HSE06 run on La2FePtO6 (space group #2) finished: computed band gap = 2.2 eV